Simulation summary

| Compound | Space group | Case | Theory | Result |
|---|---|---|---|---|
| BaLaCuO2(BO3) | P4bm | (100) surface, ending in half a plane of O over O, from the bulk band edges | r2SCAN meta-GGA | E_vac − E_CBM 4.93 eV |
| Ag3NbSe2S2 | No. 35 | S-on-Se antisite defect (S_Se), under the most favorable growth conditions for the defect | r2SCAN+rVV10 with HSE06 band edges | formation energy for E_F in the middle of the band gap 0.04 eV |
| Sn(SeO3)2 | No. 14 | (10-2) surface plane, O-terminated, with O and O beneath, from the bulk band edges | r2SCAN meta-GGA | E_vac − E_CBM 4.92 eV |
| BiInS3 | Pnma | (103) surface, ending in S over 3 S | r2SCAN+rVV10 | filled surface-state level above E_v 0.22 eV; empty surface state depth below E_C 0.15 eV; direction-averaged surface stress (tensile positive) 0.5 N/m |